Simulation summary

We ran MACE-MPA-0 (machine-learned potential) on CsRbSn2O3 (R-3m) and found that its formation energy per atom is -1.55 eV per atom.

We ran DFT (PBEsol) on ordered InP₀.₃₇₅Sb₀.₆₂₅ (No. 8) (Cm order with 54% unlike pairs) and found that its formation energy per atom is -0.09 eV per atom.

We ran BEEF-vdW on Cd3Se2Te (P2/m) (remark: doubtful: it includes the strain energy of another functional's geometry) and found that its formation energy per atom is -0.39 eV per atom.

We ran DFT (PBEsol) on FeRu₂V₅ (No. 139) and found that its formation energy per atom is -0.27 eV per atom.

When InPt₂Er₂ (No. 127) is calculated with r2SCAN meta-GGA, the formation energy per atom is -1.18 eV per atom.

When AgRbSiF₆ (No. 149) is calculated with PBEsol+D3(BJ), the formation energy per atom is -2.63 eV per atom.

We ran r2SCAN meta-GGA on La3Cu (P4/mmm) and found that its formation energy per atom is -0.05 eV per atom.

We ran r2SCAN meta-GGA on Ag₂C₂N₂SeS (No. 6) (remark: doubtful: it includes the strain energy of another functional's geometry) and found that its formation energy per atom is 0.24 eV per atom.

We ran r2SCAN meta-GGA on Sn₂CdPb₅Te₈ (No. 8) and found that its formation energy per atom is -0.43 eV per atom.

We ran DFT (PBEsol) on SrMnZnP (P4/nmm) and found that its formation energy per atom is -0.56 eV per atom.

We ran DFT (PBEsol) on CoRuBi₂O₆ (No. 12) and found that its formation energy per atom is -0.99 eV per atom.

We ran r2SCAN meta-GGA on Ga₅C₃N (No. 186) and found that its formation energy per atom is 0.21 eV per atom.

When Al₂GaZnMg (No. 107) is calculated with PET-OMAD-S (machine-learned potential), the formation energy per atom is -0.04 eV per atom.

When CdMgLi₂F₆ (No. 123) is calculated with rev-vdW-DF2, the formation energy per atom is -2.67 eV per atom.

When C₄H₄O₂ (No. 4) is calculated with r2SCAN+D3(BJ), the formation energy per atom is -0.32 eV per atom.

We ran DFT (PBEsol) on MoBi₂O₆ (No. 41) and found that its formation energy per atom is -1.67 eV per atom.